Calculations on arsenic vacancy near the Al<sub>2</sub>O<sub>3</sub>/In<sub>0.5</sub>Ga<sub>0.5</sub>As(110) interface (5.0 Å from interface 1 toward the In<sub>0.5</sub>Ga<sub>0.5</sub>As bulk, top (110) In<sub>0.5</sub>Ga<sub>0.5</sub>As/Al<sub>2</sub>O<sub>3</sub> boundary, bonds to 2 Ga + 2 In) with HSE06 (remark: one site in one model; one charge is only metastable; includes a wider rearrangement of the stack; not converged with the cell's size; this method missed its lab check) yield a -1/-3 trap level above the valence band edge of amorphous Al<sub>2</sub>O<sub>3</sub> of 5.04 eV, an E<sub>c</sub> − E(-1/-3), amorphous Al<sub>2</sub>O<sub>3</sub> of 0.40 eV, an ε(-2/-3) − E<sub>VBM</sub>, In<sub>0.5</sub>Ga<sub>0.5</sub>As of 0.88 eV, a CTL (-2/-3) depth below the In<sub>0.5</sub>Ga<sub>0.5</sub>As CBM of -0.36 eV, a -2/-3 trap level above the valence band edge of amorphous Al<sub>2</sub>O<sub>3</sub> of 4.93 eV and an E<sub>c</sub> − E(-2/-3), amorphous Al<sub>2</sub>O<sub>3</sub> of 0.51 eV.

With r2SCAN with half a core hole, we obtain for an O atom (neighbours Zn at 1.92 Å (which has 4 O), In at 2.05 Å (5 O), In at 2.12 Å (5 O); 2.5 Å from the defect) at an O vacancy (charge +2; the missing O was bonded to 3 In and 1 Zn; nearest metals In at 2.3 Å, In at 2.5 Å, In at 2.6 Å, In at 2.8 Å and Zn at 2.9 Å) in In-Zn-O in the amorphous phase (In:Zn at. ratio 2:1) (broadened by 1 eV, energy scale aligned to the experimental peak of ZnO) (remark: such values missed their lab check; a learned potential made the glass; includes a lasting rearrangement of the glass) an onset energy of the oxygen K-edge NEXAFS spectrum at the 0.25 Mb level of 530.89 eV, a normalized first moment of the O K-edge XAS spectrum over 528–548 eV of 538.59 eV, an O K-edge XAS peak position (1st of 5 peaks) of 533.4 eV, a hν at the 2nd of 5 O K-edge absorption maxima of 537.3 eV, an energy position of peak 3 of 5 in the O K-edge absorption spectrum of 539.6 eV and a location of the 4th of 5 maxima in the O K-edge absorption cross-section of 541.6 eV.

With r2SCAN ΔSCF on r2SCAN+rVV10 geometries, we obtain for a surface Si atom (bonded to H and 3 N; 0.3 Å below the adsorbate-free surface's top heavy atom) beside reacted SiH3(NiPr2) (split into C6H14NSi (on N and Si), H (on Si) and 2 × H (on N)) on bare (0001)-oriented β-Si<sub>3</sub>N<sub>4</sub> surface (at a coverage of 0.67/nm²) (remark: its lab check passed, but had no case like this; the surface is metastable, as it has a lower form; other products may be lower) a Si 2p3/2 core-level binding energy (CLBE, from the surface's pre-adsorption vacuum level, aligned to one measured peak) of 106.88 eV, a ΔBE(Si 2p3/2) vs. the substrate peak of 0.07 eV, a Si 2p3/2 XPS shift due to initial-state effects, measured from the substrate's own peak of -0.01 eV and a final-state term of ΔE<sub>B</sub>(Si 2p3/2) relative to the substrate peak of 0.08 eV.

Calculations on MoH2Cp2 adsorbed on Si-terminated tetragonal MoSi2(112) precovered with 4.8 CH3 per nm² (lateral cell area: 1.65 nm²) with r2SCAN+rVV10//rev-vdW-DF2 (remark: the same calculation in rev-vdW-DF2 missed its lab check on clean surfaces; an adsorbed state may be short-lived; it binds differently on the clean surface) yield a shift in adsorption energy vs. the clean surface (positive if weaker) of 0.95 eV.

Calculations on the band of the Si-O stretch of OH bonded to Si (mixed with the motion of the slab's own bonds; bend of OH bonded to Si; 7 modes per cell) at the reacting site after the step Sn-O-H* + HfCl4 → Sn-O-HfCl3* + HCl (earlier: SnCl4 binds at O-H and loses Cl as HCl, then H2O replaces the grafted group's Cl with OH, releasing HCl (three times)) on hydroxylated α-cristobalite SiO<sub>2</sub>(101) (single silanols, 4.9 OH/nm²) (A<sub>cell</sub> = 1.6 nm²) with r2SCAN+rVV10 (remark: such values missed their lab check in r2SCAN+rVV10; the product may have lower forms) yield a harmonic wave number of the lowest-energy mode in the band of 935 cm^-1, a highest harmonic frequency in the band of 1004 cm^-1, a harmonic wavenumber ν̃ probed by a surface-normal electric field of 958 cm^-1 and a harmonic vibrational frequency (E ∥ surface) of 953 cm^-1.

Calculations on the ligand transfer F* + AlCl2(CH3) → Cl* + AlFCl(CH3), which hands Cl to a top Al atom (originally bonded to 4 F and 2 O) on glassy AlOF (A = 1.39 nm² per surface cell) with r2SCAN+rVV10 (remark: this method missed its lab check on barriers; a lower path may exist; one site of one small amorphous model; the barrier may be largely the molecule's release from another site; the starting site has a lower form) yield an energy barrier from the adsorbed state of 1.36 eV, an energy of the transition state relative to the isolated reactants of -0.38 eV and a reverse barrier from the adsorbed products of 1.11 eV.

Calculations on Zn on Sn's site beside a vacancy of S in free-standing monolayer 1T-SnS2 with r2SCAN+rVV10 (remark: a lower bound, as the guest's own compounds aren't counted; not checked against measurements) yield an E^f[D^0] at the Sn-rich limit, with hcp Zn as the Zn reservoir of 0.79 eV and an E^f[D^0] at the S-rich limit, with hcp Zn as the Zn reservoir of 0.10 eV.

Calculations on Zr_Pt in free-standing monolayer 1T-PtSe<sub>2</sub> with dielectric-dependent range-separated hybrid r2SCAN (remark: a charge is only barely stable) yield a stable charge state at midgap Fermi level of 0.00 e, a most positive stable charge state of 1 e and a most negative stable charge state of -1 e.

Calculations on an S atom (in SH; bonded to H, and to 2 Zn of the surface) of reacted H2S (split into SH (on Zn) and H (on O)) on pristine wurtzite ZnO(10-10) (at a coverage of 0.75/nm²) with r2SCAN ΔSCF on r2SCAN+rVV10 geometries (remark: not checked against measurements; other products may be lower) yield a shift in S 2p3/2 core ionisation energy relative to sulfur attached to 2 H in H<sub>2</sub>S gas of -2.55 eV, an initial-state contribution to the S 2p3/2 core-level shift relative to S bonded to 2 H in gas-phase H<sub>2</sub>S of -0.02 eV and a core-hole screening part of the S 2p3/2 CLS relative to S coordinated to 2 H in an isolated H<sub>2</sub>S molecule of -2.53 eV.

With LAK on r2SCAN geometries, we obtain for a Zn atom (neighbours O at 1.95, 1.97 and 1.98 Å; H at 1.68 Å; nearest metal Zn at 2.96 Å; 1.68 Å from the defect) at an O vacancy holding one H (charge 0; as H on metal; the missing O was bonded to 4 Zn; nearest metals Zn at 2.0 Å, Zn at 2.0 Å, Zn at 2.1 Å, Zn at 2.3 Å and Zn at 3.5 Å) in Ga-Zn-O in the amorphous phase (Ga:Zn at. ratio 1:5) (remark: a learned potential made the glass; it may ionize in a larger cell; this form is never the stable one in HSE06) an atomic s spin population ρ<sub>s</sub> in the PAW sphere of 0.007 electrons, an atomic p spin population (PAW sphere) of 0.008 electrons and a d-projected spin population within the atomic PAW sphere of 0.003 electrons.

Calculations on the aqueous cleavage of the Ge-Ge bond of Ge(OH)2F-GeH3 (a cluster model of germanium) by HF (3 further explicit waters, etchant at 1 mol/L, associative path) with LC-ωPBE-D3(BJ)/SMD//B3LYP-D4 (remark: this method missed its lab check) yield a Gibbs free energy of the reactant complex relative to the separated reactants at 25 °C of 21.4 kJ mol⁻¹, a ΔG‡(TS1) relative to separated reactants (Ge–F formation + 2 H transfers, 25 °C) of 54.8 kJ mol⁻¹, a relative Gibbs energy of intermediate 1 (adduct, 25 °C, separated reactants = 0) of 23.1 kJ mol⁻¹, a ΔG‡ measured from the separated reactants at 25 °C (TS2: Ge–Ge scission and H transfer) of 190.1 kJ mol⁻¹, a Gibbs free energy of the second intermediate (bond cleaved, new group on the central atom) relative to the separated reactants at 25 °C of 180.4 kJ mol⁻¹ and a Gibbs free energy change from the separated reactants to the product complex at 25 °C of 22.0 kJ mol⁻¹.

Calculations on a Zn atom (bonded to 4 O; 3.49 Å from the defect) at an O vacancy holding two H (charge +2; as one H on metal and a hydroxyl; the missing O was bonded to 1 Ga and 3 Zn; nearest metals Ga at 1.6 Å, Zn at 2.1 Å, Zn at 2.1 Å, Zn at 2.6 Å and In at 3.4 Å) in amorphous In-Ga-Zn-O (In:Ga:Zn = 1:3:6) with r2SCAN (remark: not checked against measurements; a learned potential made the glass; without the cell's charged background, about 0.2 eV higher per unit of positive charge; with the core hole its sign may differ) yield an initial-state Zn 1s core-level binding energy shift relative to the Zn average in the defect-free film of 0.01 eV and an initial-state Zn 1s core-level binding energy shift relative to the same atom in the defect-free structure of 0.11 eV.

With harmonic transition-state theory on optB88-vdW//rev-vdW-DF2, we obtain for SiCl<sub>3</sub>I(ads) → SiCl<sub>2</sub>I(ads) + Cl(ads) on NiSi(010) (Ni/Si termination, b < a < c) (remark: the same calculation in rev-vdW-DF2 missed its lab check on barriers; only an estimate, as no saddle converged) a log10 k<sub>f</sub>(200 °C) in s⁻¹ of 10.6, a log10 k<sub>f</sub>(300 °C) in s⁻¹ of 10.9, a log10 k<sub>f</sub>(400 °C) in s⁻¹ of 11.1, a base-10 logarithm of the per-site reverse rate constant in s⁻¹ at 300 °C and unit coverages of -0.6 and a log10 of the reactive sticking coefficient at 300 °C of -0.3.

Calculations on La on Hf's site next to Y on Hf's site in monoclinic HfO2 in P21/c (charge -1, spin 1/2, about C1 symmetry, nucleus: Hf with 7 O at 2.03 to 2.30 Å, 4.0 Å from the atom with the most spin) with HSE06 (remark: this charge is never the stable one) yield a ∫(ρ↑ − ρ↓) dV over the atom's Voronoi cell of 0.006 electrons, a PAW-sphere p spin population of the atom of 0.002 electrons and a d-orbital spin population in the atom's PAW sphere of 0.003 electrons.

Calculations on decomposition of adsorbed Ru(C₂H₅)F₄ to adsorbed RuF₄ and adsorbed C₂H₅ on Al/Ru-terminated RuAl(110) with r2SCAN+rVV10//rev-vdW-DF2 (remark: this method puts whole depositions too far uphill; the energy of spin polarization is rev-vdW-DF2's; the slab's lower magnetic state isn't used) yield a ΔE<sub>rxn</sub> (species adsorbed separately) of -0.45 eV.

Calculations on a C interstitial in carbon in Fd-3m, #227 (total magnetic moment 1 μB for q = +1 and 0 μB for q = 0) with r2SCAN (remark: the spin is unsure; may be a broken-symmetry spin state) yield a total mass-weighted distortion ΔQ (+1/0) of 0.51 amu^½ Å and a largest atomic displacement between the +1 and 0 charge states of 0.05 Å.

With HSE06 on r2SCAN geometries, we obtain for an In atom (bonded to 6 O; 3.87 Å from the defect) at an O vacancy (charge 0; the missing O was bonded to 1 In and 2 Ga; nearest metals In at 1.7 Å, Ga at 1.8 Å, Ga at 2.6 Å, Ga at 3.1 Å and In at 3.8 Å) in amorphous In-Ga-Zn-O (In:Ga:Zn = 3:2:1) (remark: such values missed their lab check, which had only other elements; a learned potential made the glass; the sign means little, as η is near 1) a quadrupole coupling constant C_Q of ¹¹⁵In of 171 MHz.

Calculations on a Nb atom (bonded to 5 Cl, and to O of the surface) of intact adsorbed NbCl5 on Ru(0001), with a quarter layer of O in hcp hollows (2×2) (coverage 0.99 per nm²) with r2SCAN ΔSCF on r2SCAN+rVV10 geometries (remark: its lab check passed, but had no case like this; its calibration, in a metal, may not carry over; less sure for a transition metal in a compound) yield a Nb 3d5/2 BE (vs. E<sub>F</sub>, one-point calibration to experiment) of 205.02 eV.

With PBEsol on rescaled r2SCAN geometries, we obtain for an extra Cl atom in amorphous Ta75Si25 (in one cell, at the highest saddle of the easiest endless path, with nearby atoms Ta 2.31, Si 2.52, Ta 2.54, Ta 2.68, Ta 2.71 Å away, without zero-point energy) (remark: not checked against measurements; a most stable site has a host atom moved to another place, and a lower one may have been missed; for H in metallic glasses such barriers are mostly above the measured ones; a learned potential made the glass) a diffusivity activation energy (E<sub>a</sub>) of 2.16 eV.

With harmonic transition-state theory on rev-vdW-DF2, we obtain for the reaction Ir(C2H4)2(Cp)* → Ir(C2H4)2* + (Cp)* on Ir(211) precovered with 7.7 NH per nm² (lateral cell area: 1.82 nm²) (remark: this method missed its lab check on clean surfaces' barriers; an adsorbate's ring lies on the surface, and has nearly left its metal; may be too fast, as any rise to the separated fragments isn't counted) a log10 k<sub>f</sub>(200 °C) in s⁻¹ of 11.5, a log10 k<sub>f</sub>(300 °C) in s⁻¹ of 11.8 and a log10 k<sub>f</sub>(400 °C) in s⁻¹ of 12.0.

With ωB97X-D3(BJ), we obtain for the gas-phase oxidative addition TaHCp2 + HF → TaH2Cp2F a distance in the product between the formerly bonded F and H atoms of 2.34 Å, a Mayer bond order of the broken F-H bond in the product of 0.00, a length of the newly formed Ta–F bond in the product of 2.01 Å, a Mayer bond order of the new Ta-F bond in the product of 0.84, a length of the newly formed Ta–H bond in the product of 1.76 Å and a Mayer bond order of the new Ta-H bond in the product of 0.91.

With r2SCAN+rVV10, we obtain for a vacuum-separated Hf<sub>0.5</sub>Zr<sub>0.5</sub>O<sub>2</sub> (210) slab containing 8 cation planes and constructed from the antipolar orthorhombic structure (space group Pbca) (Miller indices referred to a 10.0 × 5.2 × 5.1 Å cell, alternating Hf and Zr planes, 6 H<sub>2</sub>O adsorbed per 73 Å² cell on each surface) (remark: not checked against measurements; sensitive to the arrangement of H) an average net cation charge from Bader analysis in cation layer 7, counted from the termination with the higher vacuum level of 2.68 e and an average net cation charge from Bader analysis in cation layer 8, counted from the termination with the higher vacuum level of 2.68 e.

With r2SCAN on HSE06 geometries, we obtain for N substituting for O neighboring N substituting for O in anatase titanium(IV) oxide in I4<sub>1</sub>/amd, #141 (charge +1, spin 1/2, about Cs symmetry, nucleus: Ti with 5 O at 1.93 to 2.01 Å and 1 N at 2.05 Å, 2.05 Å from the atom with the most spin) (remark: hardly checked against measurements for such a metal; this charge is never the stable one; much of the isotropic part may be the PAW potential's error; the orbital term is left out, and may be large; in a test radical the isotropic part was over 25% off the all-electron value) an isotropic part of the ⁴⁷Ti hyperfine tensor of 7.35 MHz.

Calculations on an In atom (bonded to 5 O; 2.76 Å from the defect) at interstitial H (charge -1; as a hydroxyl; nearest metals Zn at 2.6 Å, Zn at 2.6 Å, In at 2.6 Å, In at 2.8 Å and In at 2.8 Å) in amorphous In-Ga-Zn-O (In:Ga:Zn = 2:1:3) with HSE06 on r2SCAN geometries (remark: such values missed their lab check, which had only other elements; a learned potential made the glass; it may ionize in a larger cell; metals trap two of the electrons, and in HSE06 such forms are almost never as stable as charge +1; includes a lasting rearrangement of the glass) yield a quadrupole coupling constant C_Q of ¹¹⁵In of -181 MHz.